We ran r²SCAN with independent particles and HSE06's gap on Mg3Hg2Be5F20 (I41/a) (gap: HSE06, wavelength: 589, thickness: 500) and found that its variation of the optical absorption onset with polarisation is 0.01 eV, its α at λ = 589 nm is 0.00 per μm, its theoretical maximum solar cell efficiency for a film 500 nm thick is 0.0 %, its high-frequency dielectric constant ε∞ in the independent-particle approximation is 2.25 and its reciprocal dispersive power is 81.9.
When Ag2CuTaTe4 (P-42m) is calculated with DD-r²SCANH with spin-orbit coupling, the theoretical band gap is 1.97 eV.
Measurements on SrPd5 (P6/mmm) find a density of 9.266 g/cm³ (Cu5Ca type). We ran DFT (r2SCAN) on SrPd5 (P6/mmm) and found that its volumetric mass density is 9.24 g/cc, its formation energy with respect to competing phases is -12 meV/atom, its cohesive energy per atom is 4.10 eV atom⁻¹ and its electronic density of states at the Fermi level N(EF) is 0.87 per eV per atom.
In experiments on HfS2 (P-3m1), the band gap is 1.9 eV. When HfS2 (P-3m1) is calculated with hybrid DFT (HSE06), the theoretical minimum vertical gap between the valence and conduction bands is 2.87 eV and the theoretical band gap with SOC is 2.00 eV.
When Zr5ZnSb2 (Pnma) is calculated with r²SCAN+rVV10, the volumetric mass density is 7.38 g/cc, the formation energy with respect to competing phases is 42 meV/atom, the cohesive energy per atom is 5.30 eV atom⁻¹ and the electronic density of states at the Fermi level N(EF) is 0.65 per eV per atom.
When LiAlP2Se6 (P-31c) is calculated with DFT (r2SCAN), the heat of formation is -0.60 eV atom⁻¹.
When the (011) facet of TaVO4 (P21212) is calculated with r²SCAN+rVV10, the E_vac − E_VBM is 5.14 eV.
We ran DFT (r2SCAN) on the (10-10) facet of Sc2MgN (P63/mmc) and found that its E_vac − EF is 3.39 eV.
We ran r²SCAN+U on Sm2AlCrO6 (P21/c) and found that its bulk modulus K is 201 GPa.
When the (011) surface of Na2O (Pnma) is calculated with DFT (r2SCAN), the specific surface energy is 0.54 J/m2.
We ran r²SCAN+rVV10 on the (010) facet of MoTe5O18 (Pc) and found that its depth of the conduction band minimum below the vacuum level in semilocal DFT is 7.98 eV and its IE (semilocal DFT) is 10.07 eV.
We ran DFT (r2SCAN) on La3O3(O2)2 (C2/m) and found that its shear modulus of elasticity is 19 GPa and its tensile modulus is 50 GPa.
When Rb4Tl2PbHg8CdS16 (F222) is calculated with r²SCAN+rVV10, the average volume per atom is 28.1 A^3/atom.
We ran DFT (r2SCAN) on FePt2Cd (P4/mmm) and found that its shear modulus of elasticity is 68 GPa and its tensile modulus is 182 GPa.
When ZrIr2Zn (Cmcm) is calculated with DFT (r2SCAN), the average volume per atom is 15.6 A^3/atom.
We ran DFT (r2SCAN) on BaIr2O6 (R3) and found that its average volume per atom is 15.5 A^3/atom.